Calculated properties

## Zr3AlC [Cmcm]
r²SCAN results
Zr-projected mean phonon frequency: 172 cm^-1
Al-projected mean phonon frequency: 253 cm^-1
C-projected mean phonon frequency: 502 cm^-1

## Al2SrO4 [C2]
r²SCAN results
energy above the convex hull: 15 meV/atom
cohesive energy: 6.21 eV per atom
calculated density: 3.54 g/cm3

## Cd3TeS2 [Fdd2], at T = 300 K
r2SCAN+rVV10 results
lattice thermal conductivity along the a axis within a single 100 nm grain: 1.6 W/(m·K)
intragranular κ_lat along the b axis (grain size 100 nm): 1.2 W/(m·K)
κL along c in a single 100 nm grain: 1.5 W/(m·K)

## RbLiN2H4 [Pnma]
r2SCAN+rVV10 results
√⟨u²⟩ per Cartesian component for Rb at 0 K: 0.054 Å
√⟨u²⟩ per Cartesian component for Li at 0 K: 0.085 Å
√⟨u²⟩ per Cartesian component for N at 0 K: 0.076 Å
√⟨u²⟩ per Cartesian component for H at 0 K: 0.163 Å

## ordered Cd0.5Zn0.5S [Pna21], holes
r2SCAN + spin-orbit coupling results
maximum S²σ/τ at 300 K: 11 ×10¹⁰ W/(m K² s)
maximum S²σ/τ at 600 K: 33 ×10¹⁰ W/(m K² s)
maximum S²σ/τ at 900 K: 53 ×10¹⁰ W/(m K² s)

## GeSbTe3 [R-3], at 600 K
r2SCAN+rVV10 results
percentage ratio of third-order to harmonic forces under classical thermal sampling: 27
Γ_4ph as a percentage of Γ_total for heat-carrying phonons: 13
Wigner coherence term as a percentage of total κL: 16

## LiNO3·3H2O [Cmcm]
HSE06 results
clamped-ion dielectric permittivity ε(∞): 2.14
refractive index: 1.46
Δn: 0.154
reflectivity below the band gap: 0.035
electronic polarizability αe: 7.97 Å³ per formula unit
measured: refractive index = 1.49 (single crystal, at 589 nm, middle principal value)

## pyrochlore Ti2Lu2O7, holes
HSE06 + spin-orbit coupling results
600 K Seebeck coefficient when doped to 1e+18 carriers per cubic centimeter: 775 uV/K
600 K Seebeck coefficient when doped to 1e+19 carriers per cubic centimeter: 577 uV/K
600 K Seebeck coefficient when doped to 1e+20 carriers per cubic centimeter: 379 uV/K
600 K Seebeck coefficient when doped to 1e+21 carriers per cubic centimeter: 187 uV/K